Simulation summary

PdTi5 [No. 65], (100) facet, 4.4 Å thick layer by HSE (remark: doubtful: it includes the strain energy of another functional's geometry) → surface energy 1.89 J/m2
ScSe [No. 187], iodine atom occupying a selenium lattice site, substituted fraction x = 1/18 by mBEEF (remark: doubtful: it includes the strain energy of another functional's geometry) → substitution energy 1.85 eV
Pt3Rb2S4 [No. 69], (110) facet, 11.0 Å thick layer by SevenNet-0 (machine-learned potential) → surface energy 0.48 J/m2
ordered Sc0.4In0.2Ga0.4N [No. 166], neutral scandium vacancy, 40-site supercell by GGA-PBEsol (remark: doubtful) → net spin moment of the cell 0.387 μB, largest spin moment on one atom 0.031 μB
PdTiZr [No. 123], (110) facet, 9.0 Å thick layer by rev-vdW-DF2 → density of states within about 0.2 eV of the Fermi level 1.221 states/eV per atom
eta2-CuAl [No. 12], gallium atom occupying a copper lattice site (site 2 of 3), doped with 10% gallium by OFR2 → density of states within about 0.4 eV of the Fermi level 0.233 states/eV per atom
SnAu3Sc4 [No. 166], (10-10) facet, 4.2 Å thick layer by HSE → density of states within about 0.2 eV of the Fermi level 0.737 states/eV per atom
Cu2Pt [No. 164] by r²SCAN+D3(BJ)-ATM+SOC → density of states within about 0.2 eV of the Fermi level 0.360 states/eV per atom
CuAg8 [No. 2], (100) facet, 9.4 Å thick layer by EAM (force field) → surface energy 1.07 J/m2
Fe2Co3Pt2 [C2/m] by GGA-PBEsol → longitudinal speed of sound in a polycrystal 5.131 km/s, transverse speed of sound in a polycrystal 2.618 km/s, elastic Debye temperature 379.8 K
BeNaAgSiSe4 [I-4] by WC (remark: doubtful: it includes the strain energy of another functional's geometry) → energy of mixing from BeAg2SiSe4 and BeNa2SiSe4 in the I-4 structure 29.06 meV/atom
Co2Se3, film, in (0001) orientation,, around 10 angstroms thick, outermost cobalt swapped out for manganese by r²SCAN → magnetic moment 0.40 μB/atom
OsCs2Cl5Br [No. 107], (100) facet, 14.6 Å thick layer by HSE → magnetic moment 0.22 μB/atom
RuK2Br6 [No. 12], (001) facet, 11.8 Å thick layer by HSE → calculated band gap 1.62 eV
LaY2In3 [P4/mmm], Ge substituting for In (14-fold site), 1 in 12 by r²SCAN → lattice constant a 3.792 Å, lattice constant c 11.52 Å, mean distance from the doped site to its 14 nearest neighbours 3.426 Å, change in volume per atom -1.015 %
Mn3Ge [No. 194], (0001) facet, 8.2 Å thick layer by r²SCAN → magnetic moment 1.79 μB/atom
Nb2Ti3C4 [No. 12], silicon atom occupying a carbon lattice site (next to 1 Nb and 5 Ti), substituted fraction x = 1/12 by WC (remark: doubtful: it includes the strain energy of another functional's geometry) → substitution energy 3.13 eV
Al4In2As5Sb [No. 156], gallium atom occupying an aluminum lattice site (site 2 of 4), substituted fraction x = 1/16 by HSE → calculated widest gap near the Fermi level 1.036 eV, calculated gap between filled and empty levels 1.036 eV
K2NiF4-type Ca2SiO4 [I4/mmm], (001) surface, 17.4 Å film by GGA-PBEsol → surface energy 0.84 J/m2
ZnNi2Co [No. 139] by GGA-PBEsol → lattice constant a 3.545 Å, lattice constant c 6.946 Å
CrHf2N3 [No. 71] by N12 → density of states within about 0.2 eV of the Fermi level 0.349 states/eV per atom, spin polarisation near the Fermi level -27.47 %, largest spin moment on one atom 2.164 μB
PdBaP [No. 198], sulfur atom occupying a phosphorus lattice site, substituted fraction x = 1/16 by OFR2 → density of states within about 0.4 eV of the Fermi level 0.434 states/eV per atom
CuNiCo [No. 99], (110) facet, 6.9 Å thick layer by HISS (remark: doubtful: it includes the strain energy of another functional's geometry) → surface energy 1.09 J/m2
BiIrO4, film, in (001) orientation,, film thickness ~7 Å, plane indexed on the ordered lattice, Sb replacing the outermost Bi atoms by GGA-PBEsol → mean distance to the nearest neighbour 1.960 Å, height between the outermost atoms 6.318 Å, distance from a replaced site to the nearest atom of the rest of the film 2.078 Å
Hf2PbBaO6 [No. 38], neutral hafnium vacancy, 40-site supercell by HSE → calculated widest gap near the Fermi level 2.907 eV, calculated gap between filled and empty levels 1.515 eV
D019 InTi3, bismuth atom occupying a titanium lattice site, substituted fraction x = 1/18 by DFT-LDA (remark: doubtful: it includes the strain energy of another functional's geometry) → substitution energy 0.74 eV
BiY2O2 [No. 139], zinc atom occupying a bismuth lattice site, substituted fraction x = 1/5 by r²SCAN+SOC → density of states within about 0.4 eV of the Fermi level 0.165 states/eV per atom
Ni3Cu2Al5 [Cmmm], (100) surface, 4.1 Å film by GGA-PBEsol → density of states within about 0.2 eV of the Fermi level 0.405 states/eV per atom
HgCd2SSe2 [No. 119], (100) facet, 8.5 Å thick layer by TASK → ionization potential 5.78 eV
PdK2F3Cl [No. 38], neutral chlorine vacancy, 28-site supercell, all Δμ = 0 relative to the elemental phases by SevenNet-l3i5 (machine-learned potential) → formation energy 1.57 eV
AuPd3Fe2 [No. 123] by HSE (remark: doubtful: it includes the strain energy of another functional's geometry) → formation energy -0.31 eV/atom
WAl12 [Im-3], La substituting for W, 1 in 4 by PET-OMat-S (machine-learned potential) → substitution energy 3.62 eV